Calculated properties

amorphous In-Ga-O with In:Ga = 2:1, In atom (bonded to 6 O; 2.63 Å from the defect) at interstitial H (charge -1; as a hydroxyl; nearest metals In at 2.6 Å, In at 2.6 Å, In at 2.8 Å, In at 2.9 Å and In at 3.3 Å); LAK on r²SCAN geometries (remark: such values missed their lab check, which had only other elements; a learned potential made the glass; metals trap two of the electrons, and in HSE06 such forms are almost never as stable as charge +1); quadrupole coupling C_Q of ¹¹⁵In: 232 MHz
amorphous In-Zn-O with In:Zn = 5:1, In atom (bonded to 5 O and 1 H; to 6 O without the defect; 2.12 Å from the defect) at an O vacancy holding one H (charge +1; as H on metal; the missing O was bonded to 3 In and 1 Zn; nearest metals In at 2.1 Å, In at 2.2 Å, In at 2.6 Å, Zn at 3.3 Å and In at 3.4 Å); HSE06 on r²SCAN geometries (remark: such values missed their lab check, which had only other elements; a learned potential made the glass; the sign means little, as η is near 1); quadrupole coupling C_Q of ¹¹⁵In: -234 MHz
In2O3 in the amorphous state, In atom (bonded to 6 O; 3.44 Å from the defect) at an O vacancy holding two H (charge 0; as two H on metals; the missing O was bonded to 4 In; nearest metals In at 2.1 Å, In at 2.2 Å, In at 2.4 Å, In at 2.9 Å and In at 3.9 Å); HSE06 on r²SCAN geometries (remark: such values missed their lab check, which had only other elements; a learned potential made the glass); quadrupole coupling C_Q of ¹¹⁵In: 110 MHz
a-InGaZnO (In:Ga:Zn = 10:1:1), In atom (bonded to 5 O; 2.98 Å from the defect) at an O vacancy holding two H (charge 0; as two H on metals; the missing O was bonded to 2 In and 1 Ga; nearest metals In at 1.8 Å, In at 2.1 Å, Ga at 2.9 Å, In at 3.2 Å and In at 3.5 Å); r²SCAN (remark: such values missed their lab check, which had only other elements; a learned potential made the glass); quadrupole coupling C_Q of ¹¹⁵In: 235 MHz; field-gradient asymmetry η: 0.70
a-InGaZnO (In:Ga:Zn = 3:2:1), In atom (with a share of the trapped electrons; neighbours O at 2.16, 2.16, 2.20 and 2.29 Å; nearest metal Ga at 2.91 Å; 1.46 Å from the defect) at an O vacancy (charge 0; the missing O was bonded to 2 In and 1 Ga; nearest metals In at 1.5 Å, In at 1.8 Å, Ga at 2.2 Å, In at 3.6 Å and Ga at 3.7 Å); HSE06 on r²SCAN geometries (remark: such values missed their lab check, which had only other elements; a learned potential made the glass; the structure isn't a minimum in HSE06); quadrupole coupling C_Q of ¹¹⁵In: 177 MHz; field-gradient asymmetry η: 0.51
amorphous In-Ga-O with In:Ga = 3:1, In atom (bonded to 6 O at 2.01 to 2.38 Å), pristine, quenched model 5; r²SCAN (remark: such values missed their lab check, which had only other elements; a learned potential made the glass); quadrupole coupling C_Q of ¹¹⁵In: -325 MHz; field-gradient asymmetry η: 0.54